Simulation summary

crystal & space group & theory & result \\
\hline
C$_8$H$_{12}$ClN$_3$O & #2 & r2SCAN+rVV10 & per-atom electron population of the occupied C(2p) states 2.7; occupied C 2p band center relative to the valence band maximum -5.24 eV; per-atom electron population of the occupied H(1s) states 0.6; occupied H 1s band center relative to the valence band maximum -6.57 eV; per-atom electron population of the occupied O(2p) states 4.2; occupied O 2p band center relative to the valence band maximum -4.71 eV \\
YMgGaS$_4$ & #74 & r2SCAN & per-atom electron population of the occupied Y(4d) states 1.8; per-atom electron population of the occupied Ga(4s) states 0.9; occupied Ga 4s band center relative to the valence band maximum -7.52 eV; per-atom electron population of the occupied Ga(4p) states 1.6; per-atom electron population of the occupied S(3p) states 4.9; occupied S 3p band center relative to the valence band maximum -1.94 eV \\
RbAu3Tl4 & P4/mmm & r2SCAN & per-atom electron population of the occupied Tl(6p) states 1.7; DOS-weighted average of E − E$_F$ over occupied Tl 6p states -3.18 eV \\
CuAsTe2 & Pnma & r2SCAN+rVV10 & per-atom electron population of the occupied Te(5s) states 1.8; occupied Te 5s band center relative to the valence band maximum -11.62 eV; per-atom electron population of the occupied Te(5p) states 4.3; occupied Te 5p band center relative to the valence band maximum -3.28 eV \\
AlTaW$_2$O$_8$ & #13 & r2SCAN+U & per-atom electron population of the occupied O(2p) states 5.0; occupied O 2p band center relative to the valence band maximum -4.45 eV \\
Bi$_4$(Te$_2$O$_{10}$)(IO$_3$)$_2$Cl$_2$ & #9 & r2SCAN & per-atom electron population of the occupied Bi(6s) states 1.8; occupied Bi 6s band center relative to the valence band maximum -7.87 eV; per-atom electron population of the occupied Bi(6p) states 1.2; occupied Bi 6p band center relative to the valence band maximum -3.62 eV; per-atom electron population of the occupied Te(5s) states 0.7; occupied Te 5s band center relative to the valence band maximum -9.66 eV \\
Ac₂FeSnO₆ & P2₁/c, #14 & r2SCAN+U & per-atom electron population of the occupied Sn(5s) states 0.6; occupied Sn 5s band center relative to the valence band maximum -7.96 eV; per-atom electron population of the occupied Sn(5p) states 0.8; occupied Sn 5p band center relative to the valence band maximum -5.36 eV; per-atom electron population of the occupied O(2p) states 4.9; occupied O 2p band center relative to the valence band maximum -3.59 eV \\
CaSe & #160 & r2SCAN+rVV10 & per-atom electron population of the occupied Se(4p) states 5.4; occupied Se 4p band center relative to the valence band maximum -1.55 eV \\
SrCr3O(PO4)3 & P21/m & r2SCAN+U & per-atom electron population of the occupied Cr(3d) states 4.0; occupied Cr 3d band center relative to the valence band maximum -3.10 eV; per-atom electron population of the occupied P(3p) states 1.0; occupied P 3p band center relative to the valence band maximum -6.96 eV; per-atom electron population of the occupied O(2p) states 5.0; occupied O 2p band center relative to the valence band maximum -4.63 eV \\
Ba$_3$SbO$_6$ & #14 & r2SCAN & per-atom electron population of the occupied Ba(5p) states 5.9; DOS-weighted average of E − E$_F$ over occupied Ba 5p states -10.57 eV; per-atom electron population of the occupied Sb(5s) states 0.7; DOS-weighted average of E − E$_F$ over occupied Sb 5s states -6.64 eV; per-atom electron population of the occupied Sb(5p) states 1.0; DOS-weighted average of E − E$_F$ over occupied Sb 5p states -3.56 eV \\
Mn4GeSe8 & F-43m & r2SCAN & per-atom electron population of the occupied Mn(3d) states 5.3; DOS-weighted average of E − E$_F$ over occupied Mn 3d states -3.67 eV; per-atom electron population of the occupied Ge(4s) states 1.5; DOS-weighted average of E − E$_F$ over occupied Ge 4s states -9.20 eV; per-atom electron population of the occupied Ge(4p) states 2.1; per-atom electron population of the occupied Se(4p) states 4.6 \\
wakefieldite (CeVO$_4$) & - & r2SCAN+U & per-atom electron population of the occupied Ce(5d) states 1.1; occupied Ce 5d band center relative to the valence band maximum -5.29 eV; per-atom electron population of the occupied Ce(4f) states 1.1; occupied Ce 4f band center relative to the valence band maximum -0.46 eV; per-atom electron population of the occupied V(3d) states 2.9; occupied V 3d band center relative to the valence band maximum -5.67 eV \\
HfPd$_8$ & #139 & r2SCAN & per-atom electron population of the occupied Hf(5d) states 2.6; DOS-weighted average of E − E$_F$ over occupied Hf 5d states -3.16 eV; per-atom electron population of the occupied Pd(4d) states 9.3; DOS-weighted average of E − E$_F$ over occupied Pd 4d states -2.64 eV \\
Cs$_4$MnSbCl$_{12}$ & #123 & r2SCAN+U+rVV10 & per-atom electron population of the occupied Sb(5p) states 2.2; per-atom electron population of the occupied Cl(3p) states 5.5; occupied Cl 3p band center relative to the valence band maximum -2.79 eV \\
Am$_2$ZrTiO$_6$ & #87 & r2SCAN+U & per-atom electron population of the occupied Am(6d) states 0.9; DOS-weighted average of E − E$_F$ over occupied Am 6d states -5.79 eV; per-atom electron population of the occupied Am(5f) states 6.8; DOS-weighted average of E − E$_F$ over occupied Am 5f states -0.39 eV; per-atom electron population of the occupied Zr(4d) states 1.8; DOS-weighted average of E − E$_F$ over occupied Zr 4d states -6.36 eV \\
Sr$_2$ZnZrS$_5$ & #36 & r2SCAN & per-atom electron population of the occupied Zn(3d) states 10; occupied Zn 3d band center relative to the valence band maximum -6.08 eV; per-atom electron population of the occupied Zr(4d) states 2.6; per-atom electron population of the occupied S(3p) states 5.1; occupied S 3p band center relative to the valence band maximum -2.06 eV \\
Ba$_6$SeS$_3$Br$_2$ & #12 & r2SCAN+rVV10 & per-atom electron population of the occupied Ba(5p) states 6.0; DOS-weighted average of E − E$_F$ over occupied Ba 5p states -14.78 eV; per-atom electron population of the occupied Se(4p) states 5.4; DOS-weighted average of E − E$_F$ over occupied Se 4p states -3.70 eV; per-atom electron population of the occupied S(3p) states 5.4; DOS-weighted average of E − E$_F$ over occupied S 3p states -4.04 eV \\
Mg$_4$IrZn & #140 & r2SCAN & per-atom electron population of the occupied Ir(5d) states 8.8; DOS-weighted average of E − E$_F$ over occupied Ir 5d states -2.62 eV; per-atom electron population of the occupied Zn(3d) states 10; DOS-weighted average of E − E$_F$ over occupied Zn 3d states -7.55 eV \\
LaAsOSe$_2$ & #129 & r2SCAN+rVV10 & per-atom electron population of the occupied La(5d) states 1.3; occupied La 5d band center relative to the valence band maximum -3.13 eV; per-atom electron population of the occupied La(4f) states 0.2; occupied La 4f band center relative to the valence band maximum -2.18 eV; per-atom electron population of the occupied As(4s) states 1.9; occupied As 4s band center relative to the valence band maximum -10.48 eV \\
BaCu4Sb2 & R-3m & r2SCAN & per-atom electron population of the occupied Sb(5p) states 4.4; DOS-weighted average of E − E$_F$ over occupied Sb 5p states -3.41 eV \\
MnSbF$_2$ & #166 & r2SCAN+U+rVV10 & per-atom electron population of the occupied F(2p) states 5.7; DOS-weighted average of E − E$_F$ over occupied F 2p states -7.06 eV \\
La$_2$CuIn$_2$ & #12 & r2SCAN & per-atom electron population of the occupied La(5d) states 2.1; DOS-weighted average of E − E$_F$ over occupied La 5d states -1.65 eV; per-atom electron population of the occupied La(4f) states 0.1; DOS-weighted average of E − E$_F$ over occupied La 4f states -1.00 eV; per-atom electron population of the occupied Cu(3d) states 9.7; DOS-weighted average of E − E$_F$ over occupied Cu 3d states -2.76 eV \\
Ra$_3$Yb$_4$O$_9$ & #155 & r2SCAN & per-atom electron population of the occupied Yb(5d) states 1.4; occupied Yb 5d band center relative to the valence band maximum -3.02 eV; per-atom electron population of the occupied Yb(4f) states 13; occupied Yb 4f band center relative to the valence band maximum -1.60 eV; per-atom electron population of the occupied O(2p) states 5.1; occupied O 2p band center relative to the valence band maximum -2.35 eV \\
Ba$_2$PdIn$_3$ & #8 & r2SCAN & per-atom electron population of the occupied In(5p) states 2.4; DOS-weighted average of E − E$_F$ over occupied In 5p states -1.95 eV \\